Simulation summary

A neutral Al vacancy defect in Al₂AgY (space group C2/m, No. 12) (36-atom cell) was studied in HSE06, where its density of states within about 0.4 eV of the Fermi level equals 0.428 states/eV per atom.
Within revTPSS, the (11-20) facet of Al₃In₂P₅ (space group R3m, No. 160) (8.0 Å film) (remark: doubtful: it includes the strain energy of another functional's geometry) is found to have a surface energy of 0.70 J/m².
A neutral O vacancy (site 1 of 4) in Ag3MnP2O8 (space group P-1) (42-atom cell) was studied in PBEsol+DMFT, where its largest lasting moment of a d shell in the paramagnet equals 4.800 μB and its largest instantaneous moment of a d shell equals 4.821 μB.
The (110) facet of MnCuBaSe₃ (space group Cmcm, No. 63) (7.6 Å film) was studied in r2SCAN, where its magnetic moment equals 0.67 μB per atom.
The (101) facet of Cu₂LaP₂ (space group I4/mmm, No. 139) (11.0 Å film) was studied in HSE06 (remark: doubtful: it includes the strain energy of another functional's geometry), where its surface energy equals 1.01 J/m².
Within r2SCAN, the (11-20) facet of AlCu₄Ni₂ (space group R3m, No. 160) (6.4 Å film) is found to have a magnetic moment of 0.16 μB per atom.
The (11-20) facet of InPt₂Ba (space group P6₃/mmc, No. 194) (11.6 Å film) was studied in optB88-vdW, where its work function equals 2.96 eV.
Au on the Al site (next to 6 Al and 8 Ru) in Al₃Ru₂ (space group I4/mmm, No. 139) (1 in 15) was studied in v2-sregTM, where its density of states within about 0.4 eV of the Fermi level equals 0.288 states/eV per atom.
Within r2SCAN, the (100) surface of MgAgCu2 (space group I4/mmm) (3.8 Å film) is found to have a work function of 3.95 eV.
Within rev-vdW-DF2, the (100) facet of Sn₂ZnPdSr (space group P4/nmm, No. 129) (9.1 Å film) (remark: doubtful) is found to have a density of states within about 0.2 eV of the Fermi level of 0.588 states/eV per atom.
Within HSE06, the (11-20) facet of TlKO₂ (space group R-3m, No. 166) (5.2 Å film) is found to have a computed smallest direct gap of 2.966 eV.
CsH₂I (space group Pmmn, No. 59) was studied in HSEsol, where its computed widest gap near the Fermi level equals 5.395 eV and its computed gap between filled and empty levels equals 5.395 eV.
The (010) facet of BiCuBaSe₃ (space group P2₁/m, No. 11) (6.2 Å film) was studied in MACE-MPA-0+D3(BJ) (machine-learned potential), where its surface energy equals 0.70 J/m².
Au substituting for Pd (12-fold site) in YPd5Si (space group P4/mmm) (1 in 20) was studied in r2SCAN, where its density of states within about 0.4 eV of the Fermi level equals 0.186 states/eV per atom.
Within PET-MAD-S 1.6 (machine-learned potential), the (110) facet of PdPt₃Hf₂ (space group P4mm, No. 99) (4.8 Å film) is found to have a surface energy of 1.58 J/m².
Ni substituting for Ta in D022 TaAl3 (space group I4/mmm) (1 in 9) was studied in r²SCAN-L (remark: doubtful: it includes the strain energy of another functional's geometry), where its substitution energy equals 1.06 eV.
Within HSE06, RhSrO₆At (space group P312, No. 149) is found to have a volume of 14.7 Å³ per atom.
Within r2SCAN, C on the Ge site (site 3 of 5) in Ge₅Si₁₁ (space group P3m1, No. 156) (1 in 20) is found to have a lattice constant a of 3.856 Å, a lattice constant c of 25.47 Å, a mean distance from the doped site to its 4 nearest neighbours of 2.089 Å and a change in volume per atom of -1.810 %.
Within r²SCAN+D3(BJ), NbSe2 (space group P-6m2) is found to have a density of states within about 0.4 eV of the Fermi level of 0.724 states/eV per atom.
Within PBEsol0, strontium orthogermanate (Sr₂GeO₄) (space group I4/mmm, No. 139) is found to have a computed band gap of 5.28 eV.
Si on the C site (next to 3 Hf and 3 Zr) in ZrHf₃C₂N₂ (space group R3m, No. 160) (1 in 8) was studied in r2SCAN, where its lattice constant a equals 3.286 Å, its lattice constant c equals 32.24 Å, its mean distance from the doped site to its 6 nearest neighbours equals 2.444 Å and its change in volume per atom equals 3.081 %.
The (110) surface of Fe4RhPd4 (space group I4/mmm) (11.2 Å film) was studied in PET-OMat-S (machine-learned potential), where its surface energy equals 1.99 J/m².
Si substituting for Bi in Au2SnBi (space group P-6m2) (1 in 8) was studied in HSE06, where its substitution energy equals 0.63 eV.
Within HSE06, Ga₉Au₁₀Zn₂Sb₉ (space group P3, No. 143) (far pair) (remark: doubtful: it includes the strain energy of another functional's geometry) is found to have an interaction energy of the pair (negative for attraction) of -0.183 eV.
Within PBEsol, Cu on the Pt site in PdPt₆Ca₃B₂ (space group C2/m, No. 12) (1 in 18) is found to have a density of states within about 0.4 eV of the Fermi level of 0.255 states/eV per atom.
The (100) facet of TlHgCl (space group P4/nmm, No. 129) (6.5 Å film) was studied in HSE12 (remark: doubtful: it includes the strain energy of another functional's geometry), where its surface energy equals 0.13 J/m².
The (010) surface of ZnInNO (space group Pmc21) (5.8 Å film) was studied in HSE06 (remark: doubtful: the cells may differ in a second way, such as a distortion that only some of them made, so their differences needn't come from the stated change), where its electron affinity equals 3.97 eV.
Cr₃TiTa₂P₃ (space group Amm2, No. 38) was studied in rMS-RPBEl, where its computed band gap equals 0.00 eV.
Within HSE06, Zn on the Si site in thortveitite-type scandium disilicate (1 in 8) is found to have a substitution energy of 9.51 eV.
The (010) surface of LaZn2GaGe (space group Imm2) (8.6 Å film) was studied in r2SCAN, where its surface energy equals 0.94 J/m².
Zr on the Hf site in hafnium tetraiodide (HfI₄) (space group P2/c, No. 13) (8.33% Zr) was studied in HSE06+D3, where its computed widest gap near the Fermi level equals 2.985 eV and its computed gap between filled and empty levels equals 2.985 eV.
Ga4Al2P4SbAs (space group Cmmm) was studied in SevenNet-l3i5 (machine-learned potential), where its highest zone-centre vibration of the computed cell equals 345.3 cm⁻¹.